crystal, space group, case, functional, remark, log10 of the vacancy concentration per host atom required to trap 50% of the N at 100 °C, log10 of the vacancy concentration per host atom required to trap 50% of the N at 400 °C, log10 of the vacancy concentration per host atom required to trap 50% of the N at 800 °C
CoSi, P213, N trapped at a vacancy of Co, RPBE on rescaled r²SCAN geometries, not checked against measurements, -10.5, -6.0, -3.9